Simulation summary

antiferrodistortive strontium titanate, vanadium-for-Ti substitution, charge state 0, total spin 1/2, approximate point group C1 by r2SCAN on HSE06 geometries (remark: some of the distortion may be the host's own) -> total spin population on the O atoms 0.01 electrons, total spin population on the Sr atoms 0.01 electrons, total spin population on the Ti atoms 0.10 electrons, total spin population on the V atoms 0.88 electrons
rutile TiO2 (space group P42/mnm), Tc on Ti's site, charge -1, spin 1, about D2h symmetry by PBEsol on HSE06 geometries -> total spin population on the O atoms 0.40 electrons, total spin population on the Tc atoms 1.47 electrons, total spin population on the Ti atoms 0.13 electrons
monoclinic ZrO2 (space group P21/c), W on Zr's site, charge -1, spin 3/2, about C1 symmetry by HSE06 hybrid DFT -> total spin population on the O atoms 0.61 electrons, total spin population on the W atoms 2.23 electrons, total spin population on the Zr atoms 0.15 electrons